Computed values

compound; case; theory; remark; result
two-atom system of uncharged K and Xe in free space; lowest electronic state found, head-on collision, by centre-of-mass energy; scalar-relativistic PBE0; not checked against measurements; "distance of closest approach at 1 eV 2.703 angstrom; distance of closest approach at 3 eV 2.349 angstrom; distance of closest approach at 10 eV 1.953 angstrom; distance of closest approach at 30 eV 1.580 angstrom; distance of closest approach at 100 eV 1.192 angstrom; distance of closest approach at 300 eV 0.879 angstrom"
two-atom system of uncharged Ne and Pd in free space; lowest electronic state found, head-on collision, by centre-of-mass energy; scalar-relativistic PBE0; not checked against measurements; "distance of closest approach at 1000 eV 0.4845 angstrom; distance of closest approach at 3000 eV 0.3177 angstrom"
two-atom system of uncharged Na and P in free space; lowest electronic state found, head-on collision, by centre-of-mass energy; scalar-relativistic PBE0; not checked against measurements; "distance of closest approach at 1 eV 1.930 angstrom; distance of closest approach at 3 eV 1.744 angstrom; distance of closest approach at 10 eV 1.407 angstrom; distance of closest approach at 30 eV 1.075 angstrom; distance of closest approach at 100 eV 0.793 angstrom; distance of closest approach at 300 eV 0.586 angstrom"
two-atom system of uncharged F and Pt in free space; lowest electronic state found, head-on collision, by centre-of-mass energy; scalar-relativistic ωB97M-V; "not checked against measurements; lacks spin-orbit coupling, which matters here"; "distance of closest approach at 1 eV 1.468 angstrom; distance of closest approach at 3 eV 1.415 angstrom; distance of closest approach at 10 eV 1.301 angstrom; distance of closest approach at 30 eV 1.141 angstrom; distance of closest approach at 100 eV 0.921 angstrom; distance of closest approach at 300 eV 0.711 angstrom"
an isolated pair of neutral K and Ni atoms; lowest electronic state found, head-on collision, by centre-of-mass energy; scalar-relativistic LDA; not checked against measurements; "distance of closest approach at 1000 eV 0.501 angstrom; distance of closest approach at 3000 eV 0.3343 angstrom"
two-atom system of uncharged B and Si in free space; lowest electronic state found, head-on collision, by centre-of-mass energy; scalar-relativistic PBE0; not checked against measurements; "distance of closest approach at 1000 eV 0.2682 angstrom; distance of closest approach at 3000 eV 0.1447 angstrom"
two-atom system of uncharged Sc and Ba in free space; lowest electronic state found, head-on collision, by centre-of-mass energy; scalar-relativistic r²SCAN; not checked against measurements; "distance of closest approach at 1000 eV 0.612 angstrom; distance of closest approach at 3000 eV 0.4277 angstrom"
two-atom system of uncharged Ge and Ba in free space; lowest electronic state found, head-on collision, by centre-of-mass energy; scalar-relativistic Hartree-Fock; not checked against measurements; "distance of closest approach at 1 eV 2.385 angstrom; distance of closest approach at 3 eV 2.176 angstrom; distance of closest approach at 10 eV 1.824 angstrom; distance of closest approach at 30 eV 1.521 angstrom; distance of closest approach at 100 eV 1.191 angstrom; distance of closest approach at 300 eV 0.917 angstrom"